Computed values

## tetragonal Hg2Se4Si (I-42m)
PBEsol results
remark: doubtful
low-frequency dielectric constant: 17.1

## tetragonal S4TiZr (I-4)
PBEsol results
low-frequency dielectric constant: 10.0